Computed values

Crystal  Space group  Case  Theory  Result
Al4BN4P  R3m, No. 160  -  GGA-PBEsol  calculated E_gap 0.0 eV
AlInScMg  Pmmm, No. 47  -  vdW-DF  N(E) within ~0.2 eV of E_F 0.338 states/eV per atom; mean carrier speed at the Fermi energy 6.977 10⁵ m/s
ZnSb2SeSCl2  Cm, No. 8  -  r²SCAN  strong-absorption onset (α = 10 μm⁻¹) 2.354 eV; optical reflectivity at a wavelength of 589 nm 28.85 %; real refractive index (589 nm) 3.316; k at 589 nm 0.113; real refractive index (193 nm) 1.475; k at 193 nm 1.766
Zr3Si2GeN8  Cm, No. 8  at 10 GPa  LAK  average electron effective mass 0.32 m_e